| formula | space group | functional | result |
|---|---|---|---|
| F4PbPd | I4/mcm, tetragonal | DFT-r2SCAN | electron occupation of the 2p subshell per fluorine atom 5.6; centre of gravity of the occupied F 2p states with respect to the top of the valence band -4.43 eV |
| Mo8V3 | C2/m, monoclinic | DFT-r2SCAN | electron occupation of the 3d subshell per vanadium atom 3.8; centre of gravity of the occupied V 3d states with respect to the Fermi energy -1.83 eV; electron occupation of the 4d subshell per molybdenum atom 5.2; centre of gravity of the occupied Mo 4d states with respect to the Fermi energy -2.61 eV |
| Al2Ca2Pd5Sn | P4/mbm, tetragonal | DFT-r2SCAN | electron occupation of the 5p subshell per tin atom 2.9; centre of gravity of the occupied Sn 5p states with respect to the Fermi energy -3.18 eV |
| K3O6PaPb2 | P-3m1, trigonal | DFT-r2SCAN | electron occupation of the 6d subshell per protactinium atom 1.7; centre of gravity of the occupied Pa 6d states with respect to the top of the valence band -2.57 eV; electron occupation of the 5f subshell per protactinium atom 1.5; centre of gravity of the occupied Pa 5f states with respect to the top of the valence band -1.59 eV; electron occupation of the 2p subshell per oxygen atom 4.8; centre of gravity of the occupied O 2p states with respect to the top of the valence band -1.66 eV |
| AmS4Tl5 | C2/m, monoclinic | r²SCAN+rVV10 | electron occupation of the 3p subshell per sulfur atom 4.6; centre of gravity of the occupied S 3p states with respect to the Fermi energy -2.51 eV |
| C17H13Cl2NO4 | P-1, triclinic | r²SCAN+rVV10 | electron occupation of the 2p subshell per carbon atom 2.6; centre of gravity of the occupied C 2p states with respect to the top of the valence band -5.13 eV; electron occupation of the 1s subshell per hydrogen atom 0.7; centre of gravity of the occupied H 1s states with respect to the top of the valence band -5.66 eV; electron occupation of the 2p subshell per oxygen atom 4.4; centre of gravity of the occupied O 2p states with respect to the top of the valence band -4.09 eV |
| Ag4Ca5Zn | P4/mmm, tetragonal | DFT-r2SCAN | electron occupation of the 4d subshell per silver atom 9.9; centre of gravity of the occupied Ag 4d states with respect to the Fermi energy -5.04 eV; electron occupation of the 3d subshell per zinc atom 10; centre of gravity of the occupied Zn 3d states with respect to the Fermi energy -7.19 eV |
| Li2Pb3S6U | C2/m, monoclinic | DFT-r2SCAN | electron occupation of the 6s subshell per lead atom 1.9; centre of gravity of the occupied Pb 6s states with respect to the top of the valence band -7.43 eV; electron occupation of the 6p subshell per lead atom 1.5; electron occupation of the 6d subshell per uranium atom 2.4; electron occupation of the 5f subshell per uranium atom 2.9; centre of gravity of the occupied U 5f states with respect to the top of the valence band -0.74 eV |
| SrAl4O7 | Pmn21 | DFT-r2SCAN | electron occupation of the 3p subshell per aluminum atom 0.7; centre of gravity of the occupied Al 3p states with respect to the top of the valence band -2.96 eV; electron occupation of the 2p subshell per oxygen atom 5.2; centre of gravity of the occupied O 2p states with respect to the top of the valence band -1.98 eV |
| LaNi2P2 | P4/nmm, tetragonal | DFT-r2SCAN | electron occupation of the 5d subshell per lanthanum atom 2.4; electron occupation of the 4f subshell per lanthanum atom 0.2; centre of gravity of the occupied La 4f states with respect to the Fermi energy -2.23 eV; electron occupation of the 3d subshell per nickel atom 8.8; centre of gravity of the occupied Ni 3d states with respect to the Fermi energy -2.31 eV; electron occupation of the 3p subshell per phosphorus atom 3.7 |
| ordered AuSb0.5As0.5 | R-3m, rhombohedral | DFT-r2SCAN | electron occupation of the 4s subshell per arsenic atom 1.9; centre of gravity of the occupied As 4s states with respect to the Fermi energy -10.97 eV; electron occupation of the 4p subshell per arsenic atom 3.7; centre of gravity of the occupied As 4p states with respect to the Fermi energy -3.55 eV |
| Hf5N2 | C2/c, monoclinic | DFT-r2SCAN | electron occupation of the 5d subshell per hafnium atom 2.8; centre of gravity of the occupied Hf 5d states with respect to the Fermi energy -2.05 eV; electron occupation of the 2p subshell per nitrogen atom 4.1; centre of gravity of the occupied N 2p states with respect to the Fermi energy -5.12 eV |
| Rb2IrCl4F2 | C2/m | r²SCAN+rVV10 | electron occupation of the 4p subshell per rubidium atom 6.0; centre of gravity of the occupied Rb 4p states with respect to the top of the valence band -9.44 eV; electron occupation of the 5d subshell per iridium atom 6.8; centre of gravity of the occupied Ir 5d states with respect to the top of the valence band -3.29 eV; electron occupation of the 3p subshell per chlorine atom 5.4; centre of gravity of the occupied Cl 3p states with respect to the top of the valence band -2.73 eV |
| Rb3Y2ScTe6 | C2/m | r²SCAN+rVV10 | electron occupation of the 4p subshell per rubidium atom 6.0; centre of gravity of the occupied Rb 4p states with respect to the top of the valence band -11.33 eV; electron occupation of the 4d subshell per yttrium atom 1.8; electron occupation of the 3d subshell per scandium atom 1.6; centre of gravity of the occupied Sc 3d states with respect to the top of the valence band -1.86 eV; electron occupation of the 5s subshell per tellurium atom 1.8 |
| RhTa2Ti8 | C2/m, monoclinic | DFT-r2SCAN | electron occupation of the 3d subshell per titanium atom 2.9; centre of gravity of the occupied Ti 3d states with respect to the Fermi energy -1.38 eV; electron occupation of the 5d subshell per tantalum atom 4.2; centre of gravity of the occupied Ta 5d states with respect to the Fermi energy -1.69 eV; electron occupation of the 4d subshell per rhodium atom 8.3; centre of gravity of the occupied Rh 4d states with respect to the Fermi energy -3.47 eV |
| F8Ni2Yb | C2, monoclinic | r²SCAN+U | electron occupation of the 2p subshell per fluorine atom 5.6; centre of gravity of the occupied F 2p states with respect to the top of the valence band -3.09 eV |
| Rh4Sn3As | Pm | DFT-r2SCAN | electron occupation of the 4s subshell per arsenic atom 1.6; centre of gravity of the occupied As 4s states with respect to the Fermi energy -11.70 eV; electron occupation of the 4p subshell per arsenic atom 3.3; centre of gravity of the occupied As 4p states with respect to the Fermi energy -4.18 eV |
| PPd5Sb | P4/mmm, tetragonal | DFT-r2SCAN | electron occupation of the 3p subshell per phosphorus atom 3.5; centre of gravity of the occupied P 3p states with respect to the Fermi energy -5.63 eV |
| AuCu4Ga3Y2 | P-4m2, tetragonal | DFT-r2SCAN | electron occupation of the 4d subshell per yttrium atom 2.1; centre of gravity of the occupied Y 4d states with respect to the Fermi energy -2.39 eV; electron occupation of the 3d subshell per copper atom 9.7; centre of gravity of the occupied Cu 3d states with respect to the Fermi energy -3.27 eV; electron occupation of the 5d subshell per gold atom 9.6; centre of gravity of the occupied Au 5d states with respect to the Fermi energy -5.06 eV |
| MoV2 | C2/m, monoclinic | DFT-r2SCAN | electron occupation of the 3d subshell per vanadium atom 3.9; centre of gravity of the occupied V 3d states with respect to the Fermi energy -1.41 eV; electron occupation of the 4d subshell per molybdenum atom 5.4; centre of gravity of the occupied Mo 4d states with respect to the Fermi energy -2.27 eV |
| Nb4Ge2C | Pbam | DFT-r2SCAN | electron occupation of the 4d subshell per niobium atom 4.2; centre of gravity of the occupied Nb 4d states with respect to the Fermi energy -2.54 eV; electron occupation of the 4s subshell per germanium atom 1.3; centre of gravity of the occupied Ge 4s states with respect to the Fermi energy -9.13 eV; electron occupation of the 4p subshell per germanium atom 2.8; centre of gravity of the occupied Ge 4p states with respect to the Fermi energy -3.17 eV |
| AcNaS4Sr2 | P2/m, monoclinic | r²SCAN+rVV10 | electron occupation of the 6d subshell per actinium atom 1.8; electron occupation of the 5f subshell per actinium atom 0.5; centre of gravity of the occupied Ac 5f states with respect to the top of the valence band -2.15 eV; electron occupation of the 3p subshell per sulfur atom 5.1; centre of gravity of the occupied S 3p states with respect to the top of the valence band -1.23 eV |
| Au4Ba3In4 | Immm, orthorhombic | DFT-r2SCAN | electron occupation of the 5p subshell per indium atom 2.5; centre of gravity of the occupied In 5p states with respect to the Fermi energy -2.34 eV |
| NSbSc2 | P4/nmm, tetragonal | DFT-r2SCAN | electron occupation of the 3d subshell per scandium atom 1.6; centre of gravity of the occupied Sc 3d states with respect to the Fermi energy -3.11 eV; electron occupation of the 5s subshell per antimony atom 1.6; centre of gravity of the occupied Sb 5s states with respect to the Fermi energy -9.49 eV; electron occupation of the 5p subshell per antimony atom 4.0; centre of gravity of the occupied Sb 5p states with respect to the Fermi energy -2.57 eV |